Computed values

[r2SCAN + Landauer transport] P substituting for Al at the Σ5 (310)[001] symmetric tilt grain boundary in θ-CuAl2, 2.2 solute atoms per nm² (remark: this method missed its lab check on pure metals' clean boundaries; may include another fault beside the boundary; may not be converged): solute-induced increase in specific grain boundary resistance = 0.218 fΩ m², resistance–area product (RA) = 0.720 fΩ m², R̄ = 40.0 %, Landauer conductance per unit area = 0.5551 ×10¹⁵ S/m²